Computed values

the reaction CH2CNH* → CH2CN* + H* on Cu(111) | optB88-vdW//rev-vdW-DF2 (remark: the same calculation in rev-vdW-DF2 missed its lab check) | reaction barrier measured from the adsorbed reactant 0.75 eV | apparent activation barrier, referenced to the gas-phase reactant 0.02 eV
CH3NH dissociation into CH3 and NH on the Ni-terminated (100) surface of δ-Ni2Si (lattice axes b < a < c) | rev-vdW-DF2 | transition-state C–N bond length for the bond being broken 2.00 Å | absolute value of the transition-state imaginary frequency, frozen slab 500 cm⁻¹ | net Bader charge of the adsorbate at the transition state -0.85 e | ZPE(TS) − ZPE(reactant state) -0.14 eV
gaseous AlHEt2, name: diethylhydridoaluminium | B2GP-PLYP-D3(BJ)//ωB97X-D3(BJ) | vertical IE 9.20 eV | adiabatic ionization potential 8.47 eV
low-density a-InGaZnO4 model with ρ = 5.24 g·cm⁻³, In atom (bonded to 6 O; to 5 O without the defect; 2.57 Å from the defect) at an O vacancy holding two H (charge +2; as one H on metal and a hydroxyl; the missing O was bonded to 2 Ga and 1 Zn; nearest metals Ga at 1.9 Å, Ga at 1.9 Å, Zn at 2.6 Å, In at 3.6 Å and Ga at 3.8 Å) | HSE06 on r²SCAN geometries (remark: such values missed their lab check, which had only other elements; a learned potential made the glass; the sign means little, as η is near 1) | quadrupole coupling constant C_Q of ¹¹⁵In 314 MHz
gaseous SiCl, name: chlorosilylidyne radical | binary-encounter-Bethe (BEB) theory on Hartree-Fock orbitals with an ωB97M-V threshold (remark: not checked against measurements) | electron energy E_max at peak ionization cross section 57 eV
amorphous LaAlO3 with one added Zn atom, charge +1, Fermi level at mid-gap, mean over cells' lowest sites | HSE06 on r²SCAN geometries (remark: not checked against measurements; a learned potential made the glass) | solution energy referenced to the isolated Zn atom -0.07 eV
rs-Al0.67Sc0.33N with 4.17 cation% In, stress-free, one quasi-random Al30Sc16In2N48 cell | HSE06 on r²SCAN+rVV10 geometries (remark: not checked against measurements) | valence band offset relative to the wurtzite phase (anion-aligned) 1.02 eV | conduction band edge position relative to the wurtzite conduction band edge, aligned at the anions -0.88 eV
third transition state in the aqueous cleavage of the Zn-O bond of Zn(OH)(H2O)2-OGa(OH)2(H2O) (a cluster model of an oxide of In, Ga, Zn or Sn, such as IGZO or ITO) by oxalic acid, 3 further explicit waters, etchant at 1 mol/L, a path on which the metal first binds the new group; at this point: H transfer | B3LYP-D4/C-PCM (remark: a structure keeps a stray imaginary mode) | Zn–O_LG distance (LG: leaving group) 2.057 Å | imaginary frequency magnitude 568 cm⁻¹
a-InGaZnO (In:Ga:Zn = 1:1:2), O atom (bonded to 2 In and 2 Zn at 1.88 to 2.17 Å), defect-free, quenched sample 3 | r2SCAN (remark: such values missed their lab check; a learned potential made the glass) | ¹⁷O quadrupole coupling C_Q (eQV_zz/h) -2.19 MHz | asymmetry parameter of the nuclear quadrupole interaction 0.64
surface species SiCl3OCH(CH2N(CH3)2)(CH3) on mixed-terminated (Ni/Si) NiSi(111) | optB88-vdW//rev-vdW-DF2 (remark: the same calculation in rev-vdW-DF2 missed its lab check on binding energies) | free energy of adsorption with harmonic vibrational contributions at 200 °C and 10 Pa -0.07 eV | free energy of adsorption with harmonic vibrational contributions at 300 °C and 10 Pa 0.23 eV | free energy of adsorption with harmonic vibrational contributions at 400 °C and 10 Pa 0.53 eV
decomposition of adsorbed Mo(HF)(NH)F3 to adsorbed Mo(NH)F3 and HF over the Mo/N-terminated (001) surface of β-Mo2N | r²SCAN+rVV10//rev-vdW-DF2 (remark: the same calculation in rev-vdW-DF2 missed its lab check) | reaction barrier measured from the adsorbed reactant 0.17 eV
clean Si0.25Ge0.75(001) surface with (2×1) periodicity, reaction SiH3CH3(g) → SiH2CH3* + H* (dissociative adsorption) at the two atoms of one dimer (bare Si and bare Si), 2.51 nm² cell | rev-vdW-DF2//r²SCAN+rVV10 (remark: r2SCAN+rVV10 missed its lab check on barriers; one random arrangement of the alloy) | activation energy from the adsorbed state 0.36 eV | TS energy vs. separated reactants -0.09 eV | energy barrier of the reverse step 1.89 eV | energetic span δE, max(Ej − Ei) with state j after state i 0.36 eV
ferroelectric orthorhombic O2Zr, point defect Al_i | DD-RSH-CAM (remark: a lower state may be missing; this method missed its lab check) | (+3/0) charge transition level above the VBM 5.37 eV | (+3/0) charge transition level below the CBM 1.10 eV | (0/−1) charge transition level above the VBM 5.41 eV | (0/−1) charge transition level below the CBM 1.05 eV
gas-phase ion-pair formation e⁻ + CH2(SiMe3)2 → (CH3)3SiCHSi(CH3)3⁺ (rearranged) + H⁻ + e⁻, parent molecule: bis(trimethylsilyl)methane | ωB97M-V//ωB97X-D3(BJ) (remark: not checked against measurements) | thermochemical threshold at 0 K 9.40 eV
dissociation step *CHC → *CH + *C on the Si-terminated (10-12) facet of NbSi2 | optB88-vdW//rev-vdW-DF2 (remark: the same calculation in rev-vdW-DF2 missed its lab check) | reaction barrier measured from the adsorbed reactant 1.18 eV
SiMe3(NMe2) adsorbed on bare β-Ga2O3(010), coverage 0.73 per nm², intact | r²SCAN+rVV10 (remark: not checked against measurements; the surface is metastable, as it has a lower form) | electronic adsorption energy ΔE_ads, exothermic negative -2.08 eV
rutile O2Ti, point defect Ga_Ti, charge +1, spin 1, about Cs symmetry, nucleus: O with 3 Ti at 1.93 to 2.00 Å, 2.75 Å from the atom with the most spin, mean of 4 alike | HSE06 | isotropic ¹⁷O hyperfine constant A_iso -1.57 MHz | ¹⁷O axial hyperfine parameter b with A∥ = a + 2b -1.77 MHz | e²qQ/h for ¹⁷O 1.56 MHz | nuclear quadrupole coupling asymmetry η 0.80 | Voronoi spin population of the atom 0.018 electrons | site-projected net spin of s character (PAW sphere) 0.001 electrons
Si3Ti5 (P6_3/mcm), oxygen displaced off-center from the silicon lattice site | r2SCAN | Ω_rel (supercell size: 192 sites) -3.2 Å³ | shortest defect–Ti distance 1.96 Å | off-centre displacement of the O defect atom from its site 1.06 Å
aluminum at the coincidence-lattice interface between Ru(0001) and the Ta-terminated (0001) face of WC-type TaN, one solute atom per 1.01 nm², matched at 16:13 surface cells, rotated by 13.9°, TaN strained by 2.2% and 2.2% | RPBE (remark: the same calculation in r2SCAN missed its lab check; an idealized interface, with no sites tried inside the TaN; the conductor would break within itself first) | Δ(2γ_int) per solute atom in the Rice-Wang model, solute on the TaN fracture surface (negative = embrittling) 0.42 eV
unimolecular gas-phase decomposition of PO(OH)2 to PO(OH) + OH | PBE0-D3(BJ)//ωB97X-D3(BJ) (remark: not checked against measurements) | bond dissociation energy at 0 K 2.49 eV
one Nb atom on free-standing monolayer 1H-MoS2 with O in place of one S of the upper face, where it lands from above, in a periodic sheet of 81 atoms | HSE06+rVV10 on r²SCAN+rVV10 geometries | energy of the highest occupied state referenced to the atom-side vacuum level -4.79 eV | lowest unoccupied eigenvalue aligned to the electrostatic vacuum potential on the atom's side -4.04 eV
V–Ag pair (neutral atoms, isolated), lowest electronic state found, positive if the Ag end is positive | scalar-relativistic r²SCAN | dipole moment at R = 0.6 Å -3.35 D | dipole moment at R = 0.7 Å -2.71 D | dipole moment at R = 0.8 Å -2.64 D | dipole moment at R = 0.9 Å -2.91 D | dipole moment at R = 1 Å -3.22 D | dipole moment at R = 1.1 Å -3.40 D
zero-bias MIM junction of FE Hf0.5Zr0.5O2(111) (Pca2_1) with Ru(0001) on both sides, 6 cation planes thick, ordered alloy, at -1% biaxial strain, hcp Ru strained to fit the film, abrupt single-domain model, polarization counted from cubic fluorite | r²SCAN+rVV10 (remark: not checked against measurements) | electric field in the film perpendicular to the interfaces (positive in the polarisation direction) 1.6 MV/cm
In-Zn-O in the amorphous phase (In:Zn at. ratio 1:3), O atom (bonded to 2 In and 2 Zn; 2.51 Å from the defect) at interstitial H (charge -1; as a hydroxyl; nearest metals Zn at 2.0 Å, Zn at 2.2 Å, Zn at 2.6 Å, In at 2.6 Å and Zn at 2.7 Å) | HSE06 on r²SCAN geometries (remark: such values missed their lab check; a learned potential made the glass; it may ionize in a larger cell; metals trap two of the electrons, and in HSE06 such forms are almost never as stable as charge +1) | ¹⁷O quadrupole coupling C_Q (eQV_zz/h) 1.94 MHz
MoSi2 (I4/mmm), isolated [100] wire in vacuum, 1.06 nm in diameter,, 21 atoms per repeat, as Mo7Si14, 300 K, current along the wire | RPBE on rescaled r²SCAN geometries (remark: not checked against measurements; functionals differ widely on its moments; its moments gain little, and may vanish with more k-points) | ballistic conductance for a Fermi level shift of -0.2 eV 7.99 G₀ | ballistic conductance for a Fermi level shift of -0.1 eV 7.66 G₀ | ballistic conductance for a Fermi level shift of +0.1 eV 5.41 G₀ | ballistic conductance for a Fermi level shift of +0.2 eV 6.06 G₀
amorphous In-Ga-Zn oxide (In:Ga:Zn = 5:1:6), O atom (bonded to 4 In; 2.62 Å from the defect) at an O vacancy (charge 0; the missing O was bonded to 4 In; nearest metals In at 1.5 Å, In at 2.1 Å, In at 2.2 Å, In at 2.6 Å and Zn at 3.7 Å) | LAK on r²SCAN geometries (remark: such values missed their lab check; a learned potential made the glass) | ¹⁷O quadrupole coupling C_Q (eQV_zz/h) 2.65 MHz
layered hexagonal (held flat) GaN with O on 12.5% of the anion sites and compensating vacancies on 4.17% of the cation sites, stress-free, Ga46N42O6 cell | LDA (remark: not checked against measurements) | lattice constant a 3.282 Å | unit-cell dimension along the c axis 4.617 Å
single gas-phase pair of neutral Zr atoms, lowest electronic state found, classical scattering by the repulsive part of the potential, by centre-of-mass energy | scalar-relativistic LDA (remark: not checked against measurements) | momentum transfer cross-section σmt at a collision energy of 100 eV 4.67 Å² | momentum transfer cross-section σmt at a collision energy of 300 eV 3.04 Å² | momentum transfer cross-section σmt at a collision energy of 1000 eV 1.67 Å² | momentum transfer cross-section σmt at a collision energy of 3000 eV 0.866 Å²
HfMoSi (Pnma), r2SCAN structure, axes b < a < c | r²SCAN + spin-orbit coupling + Boltzmann transport with a constant mean free path (remark: not checked against measurements) | relative resistivity change in a transverse magnetic field (orbital effect, averaged over three axes, B times mean free path of 100 T nm) 3.0 % | relative resistivity change in a transverse magnetic field (orbital effect, averaged over three axes, B times mean free path of 1000 T nm) 75 % | orbital Δρ/ρ (B ∥ I, three-axis average, Bℓ = 100 T nm) 0.85 % | orbital Δρ/ρ (B ∥ I, three-axis average, Bℓ = 1000 T nm) 17 %
α-cristobalite SiO2(101) at a single-silanol coverage of 4.9 groups/nm², etch step (*O)3Si(OCH3) + HF(g) → (*O)3SiF + CH3OH(g) (HF replacing OCH3), 1.63 nm² cell | RPBE//r²SCAN+rVV10 (remark: not checked against measurements) | reactant adsorption energy (negative if bound) -0.43 eV | reaction energy from separated reactants to separated products -0.52 eV | reaction energy from separated reactants to adsorbed products -0.78 eV | energy required to desorb the volatile reaction product 0.26 eV
OZn, oxygen vacancies, charge +2, no free-carrier scattering, 1e20 defects/cm³ | PBEsol (partly with r²SCAN force constants) + T-matrix and Boltzmann transport (remark: the same calculation in r2SCAN missed its lab check on dopants that give free carriers; the defect's scattering is probably a little low; a lower structure may have been missed; this charge state may not be the stable one) | κL (⊥ c, 300 K) 25.7 W/m-K | c-axis lattice thermal conductivity κL at room temperature 28.4 W/m-K
a-InGaZnO (In:Ga:Zn = 1:2:1), Ga atom (bonded to 5 O; 2.47 Å from the defect) at interstitial H (charge -1; as a hydroxyl; nearest metals Ga at 2.5 Å, Ga at 2.6 Å, Ga at 2.6 Å, Ga at 2.6 Å and In at 2.6 Å) | LAK on r²SCAN geometries (remark: such values missed their lab check; a learned potential made the glass; metals trap two of the electrons, and in HSE06 such forms are almost never as stable as charge +1) | gallium-71 quadrupolar coupling C_Q -20.9 MHz